Computed values

Task: estimate the r²SCAN on HSE06 geometries result for Mn incorporated on the Al sublattice (Mn_{Al}) in α-aluminum oxide (charge +1, spin 3/2, about C3 symmetry, nucleus: O with 3 Al at 1.88 to 2.02 Å and 1 Mn at 1.92 Å, 1.92 Å from the atom with the most spin, mean of 3 alike) (remark: the sign means little, as η is near 1).
Answer: nuclear quadrupole coupling constant of ¹⁷O -3.28 MHz

Task: estimate the r²SCAN+rVV10//rev-vdW-DF2 result for HCOOH on CH₂CHCH₂/Rh(111) at a precoverage of 3.0 CH₂CHCH₂/nm² (surface cell area 1.01 nm²) (remark: the same calculation in rev-vdW-DF2 missed its lab check on clean surfaces; an adsorbed state may be short-lived; the slab's lower magnetic state isn't used).
Answer: weakening of adsorption relative to the clean surface (positive if weaker) 0.11 eV

Q: What does r²SCAN ΔSCF on r²SCAN+rVV10 geometries give for an O atom (bonded to C and Si, and to Ti of the surface; O-C 1.43 Å, O-Si 1.70 Å, O-surface Ti 2.21 Å) of intact adsorbed Si(OEt)4 on clean TiN(100) surface (coverage = 0.86/nm2) (remark: not checked against measurements; the hole is probably overscreened in this small cell)?
A: The core-level O 1s binding-energy shift (relative to O bonded to C and Si in gaseous Si(OEt)4, after adding the adsorbate-free surface's work function) is -1.34 eV and the final-state (screening) part of the O 1s shift (relative to O bonded to C and Si in gaseous Si(OEt)4, after adding the adsorbate-free surface's work function) is -2.04 eV.

Task: estimate the HSE06 on r²SCAN geometries result for an O atom (bonded to 1 In, 2 Ga and 1 Zn; 3.86 Å from the defect) at interstitial H (charge -1; as H on metal; nearest metals In at 1.8 Å, In at 2.3 Å, In at 2.7 Å, In at 3.0 Å and Ga at 3.2 Å) in amorphous 3:1:1 indium-gallium-zinc oxide (remark: such values missed their lab check; a learned potential made the glass; usually not the lowest form at this charge; the sign means little, as η is near 1).
Answer: ¹⁷O NMR quadrupolar coupling parameter C_Q 3.26 MHz

Q: What does rev-vdW-DF2 give for a single Fe adatom on 4H-SiC(0001), with one H on each top Si atom (including any reaction with the surface) (remark: the same calculation in r2SCAN+rVV10 missed its lab check; it reacts with the surface, and a lower structure may well be missing)?
A: The E_bind vs. free atom (> 0 if bound) is 2.07 eV.

Q: What does r2SCAN give for F trapped at a vacancy of Al in Ti2AlC (space group P63/mmc) (F next to 3 Ti)?
A: The shortest F-Ti interatomic distance is 2.10 Å and the distance from F to the nearest ideal Al lattice site (vacant) is 1.08 Å.

Q: What does RPBE ΔSCF on r²SCAN+rVV10 geometries give for a C atom (bonded to O and Mo, and to 3 Ta of the surface; one of 4 alike) of intact adsorbed Mo(CO)6 on Ta(110) (clean surface) (coverage = 0.81/nm2) (remark: its lab check passed, but had no case like this)?
A: The C 1s core-level binding energy relative to E_F (calibrated against one experimental peak) is 284.27 eV.

Task: estimate the B3LYP-D4/C-PCM result for the second transition state in the aqueous cleavage of the B-O bond of B(OH)2-OSi(OH)3 (a cluster model of borosilicate glass) by HF2⁻ (6 further explicit waters, etchant at 1 mol/L, associative path; at this point: H transfer).
Answer: r(B–O_leaving) 1.537 Å and imaginary frequency magnitude 204 1/cm

Task: estimate the DD-PBE0 + transition-state theory with r²SCAN prefactors result for an interstitial N2 molecule in amorphous In-Ga-Zn oxide (In:Ga:Zn = 5:1:6) (mean over sites beside voids) (remark: a learned potential made the glass; not checked against measurements; a lower hop is often missed; one hop doesn't show how mobile it is).
Answer: log10 of the lowest-energy-barrier N₂ hop rate per second at 100 °C (charge 0) -10.5, log10 of the lowest-energy-barrier N₂ hop rate per second at 250 °C (charge 0) -3.7 and log10 of the lowest-energy-barrier N₂ hop rate per second at 400 °C (charge 0) 0.0

Q: What does PBE0-D3(BJ)/SMD//B3LYP-D4 give for the aqueous oxidation of the Si-Si bond of SiH3-SiH3 (a cluster model of silicon) by H2O2 with HCl (3 additional explicit water molecules, 1 M preassociated etchant, stepwise oxidation) (remark: this method missed its lab check; the change with temperature is unreliable; the vibrations don't confirm a saddle)?
A: The lg(k/s⁻¹) per bond from Eyring theory at 80 °C and c(preassociated etchant) = 1 mol/L is -8.6.

Task: estimate the RPBE on rescaled r²SCAN geometries result for argon trapped by the nitrogen vacancy in TiAlN₂ (space group #141) (Ar surrounded by 3 Al, 3 Ti and 10 N) (remark: not checked against measurements; the small cell strains the interstitial, raising its energy).
Answer: interstitial Ar–vacancy binding energy without zero-point correction (positive = attractive) 5.31 eV and vacancy trap binding energy for the argon interstitial (attraction positive, r2SCAN ZPVE included) 5.31 eV

Q: What does r2SCAN give for the Zn interstitial (Znᵢ) in boron nitride (space group #216) (neutral charge state)?
A: The on-site force constant of Zn along the softest direction is 25.5 eV/Å², the middle eigenvalue of the on-site force-constant matrix of Zn is 31.7 eV/Å² and the on-site IFC of Zn (stiffest axis) is 34.5 eV/Å².

Q: What does HSE06 give for interstitial H (charge 0; as H on metal; nearest metals Zn at 1.7 Å, Zn at 1.7 Å, Zn at 2.8 Å, Zn at 3.0 Å and Zn at 3.1 Å) in amorphous In-Ga-Zn oxide (In:Ga:Zn = 1:3:6) (remark: not checked against measurements; a learned potential made the glass; the structure isn't a minimum in HSE06)?
A: The ΔE vs. mean of neighbouring charge states (positive if this form is never stable, hydride at -1 only) is 2.27 eV.

Q: What does r2SCAN give for a substrate-free layer, 0.41 nm thick, parallel to the (100) plane of ditantalum silicide (space group #140) (4-atomic-layer slab with two Si-terminated surfaces) (remark: this method missed its lab check on elements' work functions)?
A: The work function Φ is 4.70 eV.

Task: estimate the transition-state theory with Eckart tunneling on r²SCAN-D4//ωB97X-D3(BJ) result for the gas-phase conversion of GeH₃NH₂ to GeH₂(NH₂)₂ via protonolysis by NH₃ with release of H₂ (remark: the same calculation in ωB97M-V missed its lab check on rates).
Answer: log10 rate constant (cm3 molecule-1 s-1, 100 °C, high-P limit) -36.4, log10 rate constant (cm3 molecule-1 s-1, 200 °C, high-P limit) -31.7, log10 rate constant (cm3 molecule-1 s-1, 300 °C, high-P limit) -28.5 and log10 rate constant (cm3 molecule-1 s-1, 400 °C, high-P limit) -26.2

Task: estimate the rev-vdW-DF2 on r²SCAN+rVV10 geometries result for the reaction Si-O + H2S → Si-SH + H-O of one molecule with one Si-O bond in amorphous phase of La₂Si₂O₇ (at one typical bond) (remark: the same calculation in r2SCAN+rVV10 missed its lab check on reaction energies; a learned potential made the glass; the search is unsure in glasses with a metal; many such bonds gave no path).
Answer: ΔE_r with respect to the isolated gas molecule and the empty glass host (exothermic if < 0) 1.86 eV

Task: estimate the r²SCAN+rVV10//rev-vdW-DF2 result for H loss from N(CH₃)₂* to give CH₃NCH₂* and H* on the Si-terminated (110) facet of Mo₃Si already carrying 8.9 C adatoms per nm² (surface cell area 1.35 nm²) (remark: not checked against measurements; the surface itself rearranges; may include a further rebuilding of the surface).
Answer: reaction energy at infinite separation of the adsorbed species 0.56 eV

Task: estimate the LAK on r²SCAN geometries result for a Zn atom (with a share of the trapped electrons; neighbours O at 1.85 and 2.10 Å; nearest metal Zn at 2.42 Å; 3.02 Å from the defect) at interstitial H (charge -1; as a hydroxyl; nearest metals Zn at 2.4 Å, Zn at 2.4 Å, In at 2.6 Å, Zn at 2.7 Å and In at 2.9 Å) in a-In-Zn-O (cation ratio In:Zn = 1:5) (remark: such values missed their lab check; a learned potential made the glass; it may ionize in a larger cell; metals trap two of the electrons, and in HSE06 such forms are almost never as stable as charge +1; the sign means little, as η is near 1).
Answer: zinc-67 quadrupolar coupling C_Q 42.5 MHz and EFG tensor asymmetry 0.99

Task: estimate the r2SCAN result for an O atom (neighbours Ga at 1.84 Å (which has 5 O), Zn at 1.88 Å (4 O), Zn at 1.94 Å (4 O); 2.76 Å from the defect) at an O vacancy holding one H (charge +1; as H on metal; the missing O was bonded to 1 In, 1 Ga and 1 Zn; nearest metals Zn at 1.9 Å, In at 2.2 Å, In at 3.0 Å, Zn at 3.1 Å and Zn at 3.1 Å) in amorphous 2:1:3 indium-gallium-zinc oxide (remark: such values missed their lab check; a learned potential made the glass; includes a lasting rearrangement of the glass).
Answer: ¹⁷O NMR quadrupolar coupling parameter C_Q 2.43 MHz and EFG tensor asymmetry 0.28

Task: estimate the LAK on r²SCAN geometries result for an In atom (bonded to 6 O at 2.09 to 2.35 Å) in amorphous In-Ga-Zn oxide (In:Ga:Zn = 5:1:3) (defect-free, quenched sample 6) (remark: such values missed their lab check, which had only other elements; a learned potential made the glass).
Answer: ¹¹⁵In nuclear quadrupole coupling constant (C_Q) -241 MHz

Q: What does PBEsol + a Boltzmann size-effect model give for YCoGe2 (space group Cmcm) (averaged over orientations, single crystal with fully diffuse surfaces) (remark: not checked against measurements; its bulk resistivity comes from a calculation that missed its lab check)?
A: The film resistivity ρ at t = 5 nm, T = 295 K is 49.8 uOhm cm, the film resistivity ρ at t = 10 nm, T = 295 K is 39.9 uOhm cm, the film resistivity ρ at t = 20 nm, T = 295 K is 34.8 uOhm cm and the film resistivity ρ at t = 50 nm, T = 295 K is 32.0 uOhm cm.

Task: estimate the PBEsol ΔSCF on r²SCAN+rVV10 geometries result for an F atom (bonded to Mo; F-Mo 1.81 Å; one of 2 alike) of intact adsorbed MoF6 on clean β-Ga₂O₃(010) surface (coverage = 0.73/nm2) (remark: not checked against measurements; the surface is metastable, as it has a lower form; partly dissociated, with a bond stretched by over 18%; at best metastable, as a reacted form is lower; a bond of the surface opens; less sure, as electrons probably drifted into a level that the hole pulls down).
Answer: F 1s core-electron binding energy shift (ΔCEBE) relative to F bound to Mo in an isolated MoF₆ molecule -2.19 eV

Task: estimate the r²SCAN+rVV10 result for Al/anatase TiO₂(101) (single adatom, bare surface) (remark: this method missed its lab check on barriers; the adatom is metastable, as it's lower once it enters or rearranges the surface; it lies within the top layers, so is no ordinary adatom; the program warned about an electronic state).
Answer: hopping diffusion barrier E_hop along the lowest-barrier direction 1.653 eV and hopping diffusion barrier along the second easiest direction 2.356 eV

Q: What does r²SCAN+rVV10 with PBEsol's Born charges and ε∞ give for perovskite-type BaZrO₃ incorporating 2 H in the interstices and 1 vacancy on the Ba sublattice per 8 formula units (lowest-energy supercell configuration found, free of stress, orthorhombic Pmm2, pseudocubic cell edges a ≤ b ≤ c, single domain at 0 K, clamped cell) (remark: not checked against measurements)?
A: The effective k value along a over ±1 MV/cm is 38.9, the ΔP_a at E = 1 MV/cm is 3.36 μC/cm² and the energy storage density (ESD) for a field of 1 MV/cm parallel to a is 1.67 J/cm³.

Q: What does harmonic transition-state theory on optB88-vdW//rev-vdW-DF2 give for AlH₂I* → AlH₂* + I* over the clean Al-terminated D023-ZrAl₃(110) surface (remark: the same calculation in rev-vdW-DF2 missed its lab check on barriers)?
A: The decadic logarithm of the forward rate coefficient in s⁻¹ at 200 °C is 11.3, the decadic logarithm of the forward rate coefficient in s⁻¹ at 300 °C is 11.6, the decadic logarithm of the forward rate coefficient in s⁻¹ at 400 °C is 11.8, the log10 of the backward rate constant in site⁻¹ s⁻¹ at 300 °C and unit coverages is 11.3 and the log₁₀ of the surface reaction probability per collision from the gas phase at 300 °C is 0.0.

Q: What does HISS give for an O vacancy with added 2 Cl near the interface of SiO2 on Si(001) (model 2) (0.8 Å into the Si from interface 1) (remark: one site in one model; shallow levels aren't counted; includes a wider rearrangement of the stack)?
A: The stable charge state throughout the Si band gap is 0.00 e.

Task: estimate the B3LYP-D4/C-PCM result for Si–C bond cleavage by aqueous HF₂⁻ in the low-k organosilicate cluster model Si(OH)₃-CH₃ (explicit solvation by 2 further H2O, 1 mol dm⁻³ etchant, by an associative mechanism) (remark: this method missed its lab check).
Answer: free energy rise between the two structures that determine the ωB97M-V barrier (25 °C) 178.4 kJ mol⁻¹

Q: What does r²SCAN on r²SCAN+rVV10 geometries give for a surface O atom (bonded to H and 2 La, and to Zr of the adsorbate; donating an H bond to O; 0.1 Å above the adsorbate-free surface's top heavy atom) beside the adsorbed product of the step O-H* + Zr(NEtMe)4 → O-Zr(NEtMe)3* + HNEtMe on hydroxylated hexagonal La₂O₃(0001) (10.0 OH/nm²) (coverage = 0.83/nm2) (remark: one of several forms of this termination; the surface is metastable, as it has a lower form; the product may have lower forms; a little less sure, as it converged slowly)?
A: The Bader charge on O in the core-hole state, including the charge of the hole is -0.85 e.

Q: What does rev-vdW-DF2 on r²SCAN+rVV10 geometries give for the reaction Si-CH3 + HBr → Si-Br + CH4 of one molecule with one Si-CH3 bond in organosilicate glass (SiCOH) with one methyl group to three Si (modelled as Si30C10O55H30) (at one 1.83 Å bond picked as typical, with the attacked Si bonded to 3 O and 1 C, and the leaving C to 3 H and 1 Si at angles of 110°, 110° and 112° to the bond) (remark: not checked against measurements; the glass is a bond-switching model)?
A: The insertion energy of the intact molecule from the gas phase to a site beside the bond in the empty glass is 0.11 eV.

Q: What does TASK on r²SCAN geometries give for 3C-SiC (F-43m) with O on 6.25% of the Si sites (3.0×10²¹ cm⁻³) (periodic array of neutral dopants, at the undoped r2SCAN lattice, site symmetry mm2, no spin-orbit coupling) (remark: not checked against measurements)?
A: The O share of the CB edge is 2.4 % and the CB edge exchange splitting (minority spin minus majority spin) is -0.053 eV.

Q: What does RPBE//rev-vdW-DF2 give for splitting of chemisorbed SiF₃I into adsorbed SiF₂I and a fluorine adatom on Si-terminated Mo₅Si₃(110) (remark: the saddle is mainly another motion than the bond's breaking)?
A: The energy of the activated complex relative to the reactant in the gas phase is 1.55 eV.

Q: What does transition-state theory on rev-vdW-DF2//r²SCAN+rVV10 give for the etch step (*Ge)2(*GeBr)GeBr + H2O(g) → (*Ge)2(*GeBr)Ge(OH) + HBr(g) (H2O replacing Br) on dimerized Ge(100)-(2×1) with one terminal Ge-Br bond per dimer atom (1.28 nm² surface cell) (remark: r2SCAN+rVV10 missed its lab check on barriers)?
A: The log10 of the rate of passage through the TS in s⁻¹ per free site from the gas-phase reactant at 1 Torr and 25 °C is -7.2, the log10 of the rate of passage through the TS in s⁻¹ per free site from the gas-phase reactant at 1 Torr and 250 °C is -3.3, the log10 of the rate of passage through the TS in s⁻¹ per free site from the gas-phase reactant at 1 Torr and 600 °C is -1.1, the base-10 logarithm of the first-order rate constant in s⁻¹ for reaction of the adsorbed reactant at 25 °C is -3.8, the base-10 logarithm of the first-order rate constant in s⁻¹ for reaction of the adsorbed reactant at 250 °C is 3.0 and the base-10 logarithm of the first-order rate constant in s⁻¹ for reaction of the adsorbed reactant at 600 °C is 6.6.